Computed values

ordered Mg0.5Zn0.5Zr0.5Ti0.5N2 (#10) by TASK (remark: doubtful) -> orientationally averaged effective hole mass (harmonic average) 0.747 m0
Hg3S2Se (C2/c) by r²SCAN (remark: doubtful) -> orientationally averaged effective hole mass (harmonic average) 0.823 m0
Na5F4Br (#87) by r2SCAN+D3(BJ) (remark: doubtful) -> orientationally averaged effective hole mass (harmonic average) 5.175 m0
CaZnSe2 (#166) by LDA -> orientationally averaged effective hole mass (harmonic average) 0.323 m0
Ba3MgO4 (#167) by LDA (remark: doubtful) -> orientationally averaged effective hole mass (harmonic average) 1.079 m0
BaSrCaWO6 (#82) by GGA-PBEsol (remark: doubtful) -> orientationally averaged effective hole mass (harmonic average) 4.237 m0
ordered CsSr0.5Ca0.5Cl3 (#225) by r²SCAN (remark: doubtful) -> orientationally averaged effective hole mass (harmonic average) 1.973 m0
MgTiN2 (#59) by PBEsol+SOC -> orientationally averaged effective hole mass (harmonic average) 0.468 m0
ScAgF4 (#123) by MS-PBEl (remark: doubtful) -> orientationally averaged effective hole mass (harmonic average) 4.712 m0
ScZn3InO6 (#160) by GGA-PBEsol -> orientationally averaged effective hole mass (harmonic average) 1.104 m0, Voigt–Reuss–Hill shear modulus 47.78 GPa, E_Hill 129.4 GPa, C11 234.1 GPa, C12 149.7 GPa
Na2Ca2SbBi (P4mm) by GGA-PBEsol (remark: doubtful) -> orientationally averaged effective hole mass (harmonic average) 1.110 m0
YLuNi2Sb2 (#115), (1,1) superlattice by MVS -> orientationally averaged effective hole mass (harmonic average) 0.251 m0